Calculated properties

Crystal, Space group, System, Functional, Remark, Result
Ca2ZnS3, P-3m1, -, r²SCAN, -, directionally averaged hole effective mass (harmonic mean) 0.602 m_0; G_Hill 17.38 GPa; Hill Young's modulus EH 48.18 GPa; elastic stiffness coefficient c11 100.8 GPa; elastic stiffness coefficient c12 67.04 GPa
TiNi2Zn, P4/mmm, -, HSE06, -, Debye temperature derived from elastic moduli 358.8 K
Fe5Ir, Amm2, -, HSE06, doubtful, max. atomic spin moment ms 3.039 μ_B
Sr10N4SeS3, P1, -, MS0, -, directionally averaged hole effective mass (harmonic mean) 2.265 m_0
magnesium zirconium trioxide (MgZrO3), Amm2, -, HSE06+BSE, -, median photon energy of the optical transitions 7.569 eV
Al2TeSe2, P1, -, r²SCAN, -, mean atomic volume 28 Å^3/atom
HfCo2NiGe2, P-4m2, -, PBEsol, -, formation energy per atom -0.2 eV atom⁻¹
Co5Pd3, R3m, spins ferromagnetic, PBEsol, -, formation energy per atom 0.1 eV atom⁻¹